DFT results

r2SCAN run on Ti3SiN2 (P63/mmc), germanium-for-silicon substitution (GeSi), 1 of 8 replaced finished: cell length a = 2.973 Å, lattice constant c = 17.78 Å, mean dopant-site bond length (CN = 12) = 2.822 Å, per-atom volume change ΔV/V0 = 0.324 %
HISS run on M-type gadolinium tantalate, lutetium-for-gadolinium substitution (LuGd), 1 of 4 replaced finished: theoretical width of the largest electronic gap close to EF = 6.399 eV, theoretical E_gap (HOMO-LUMO) = 6.399 eV, net spin magnetic moment per cell = 21 μ_B, largest atomic spin magnetic moment = 6.933 μ_B
PET-OMAD-S (machine-learned potential) run on Ba3Ag3AlCd2Ge6 (F222) finished: highest zone-center phonon frequency of the computed cell = 248.2 1/cm, ΔE_mix vs. I-4m2 BaAgAlGe2 and I-4m2 BaAgCdGe2 = -7.017 meV/atom
GW (G0W0 from r²SCAN) run on GeSiO4 (I-4), indium-for-silicon substitution (InSi), 12.5% In doping finished: theoretical width of the largest electronic gap close to EF = 4.788 eV
r2SCAN run on SnGe4S2Te3 (Cm) finished: cell length a = 7.748 Å, cell parameter along the b axis = 4.096 Å, lattice constant c = 16.61 Å
PBEsol run on BaZn2Ga5 (Immm) finished: enthalpy of formation = -0.25 eV per atom
HISS run on Ta6Ni7 (R-3m), (10-11) surface, 8.2 Å film (remark: doubtful: it includes the strain energy of another functional's geometry) finished: γ_surf = 3.01 J/m²
r2SCAN run on Ta2Ru (Cmcm), neutral ruthenium-on-tantalum antisite (RuTa) (next to 6 Ru and 8 Ta), 36-atom supercell finished: average nearest-neighbor outward relaxation at the defect site = 0.002 Å, largest displacement of a host atom = 0.128 Å
PBEsol run on Pt2PdNi3(11-20) surface (P3m1), 6.7 Å thick film finished: density of electronic states g(E) within roughly 0.2 eV on either side of the Fermi level = 1.688 states/eV per atom, spin polarisation of the electronic states near the Fermi level = -57.00 %, largest atomic spin magnetic moment = 0.905 μ_B
r²SCAN+SOC run on BaAg2SiSe4 (I-42m) finished: enthalpy of formation = -0.93 eV per atom
r2SCAN run on SrRh2Bi2(010) surface (P21/m), 7.1 Å thick film finished: density of electronic states g(E) within roughly 0.2 eV on either side of the Fermi level = 0.650 states/eV per atom
r2SCAN run on Sr4SbBr5(010) surface (C2/m), 9.2 Å thick film finished: γ_surf = 0.42 J/m²